- Ga2PdMg8 (C2/m, monoclinic): r2SCAN reflectance (450 nm) 76 %, reflectance (550 nm) 75 %, reflectance (633 nm) 74 %, reflectance (650 nm) 73 %
- MgSr3I6Br2 (C2/m, monoclinic): r2SCAN+rVV10 mean Bader charge (Sr) 1.57 e, mean Bader charge (Mg) 1.68 e, mean Bader charge (I) -0.79 e, mean Bader charge (Br) -0.81 e
- CuNb2Ti (P4mm, tetragonal): r2SCAN energy of formation 0.03 eV/atom
- GaV2O6 (P42nm): r2SCAN+U shifted to the HSE06 gap refractive index at long wavelengths 2.65, electronic permittivity 7.00, refractive index at 589 nm 2.93, birefringence at long wavelengths 0.040, birefringence at 589 nm 0.097, onset of direct absorption at 1 per μm 2.44 eV